rhombohedral FeLaO₃, (10-11) face, top layer half a layer of LaO, then O
functional: r²SCAN+U
calculated gap at face: 2.63 eV